DFT (PBE) run on CaF2-type NiSi2 (remark: without LO-TO splitting) finished: highest phonon wavenumber at q = 0 (without LO–TO splitting) = 314 1/cm
DFT (PBEsol) run on Cd3MgSe4 in No. 166 finished: formation energy = -0.66 eV/atom
DFT-LDA run on CaO6SrTa2 in No. 121, under biaxial strain of +1.5% in the (110) plane finished: N(E) within ~0.2 eV of EF = 0.260 states/eV per atom
DFT (PBEsol) run on L12 Au3Pd in Pm-3m finished: volume = 16.6 A^3/atom
DFT (PBEsol) run on Cr2NiS4 in No. 227 (remark: doubtful) finished: calculated density = 4.445 g/cm³, average nearest-neighbor distance = 2.202 Å, a = 9.545 Å, average nearest-neighbor distance at the 6-coordinate Cr site = 2.341 Å
r2SCAN meta-GGA run on AlGaO6Sc2 in No. 187, under biaxial strain of -2% in the (0001) plane finished: electron band mass = 0.61 m_0
DFT (PBE) run on SnGe2Se3 in Cm, +0.8% biaxial strain in the (001) plane finished: a = 18.20 Å, b = 4.099 Å, lattice parameter c = 4.203 Å, calculated density = 5.408 g/cm³, average nearest-neighbor distance = 2.691 Å, minimum distance from Se to its nearest neighbors = 2.615 Å
GLLB-SC run on Li2SbNbO6 in R-3, +1.5% uniaxial strain along [0001] finished: computed electronic band gap = 5.12 eV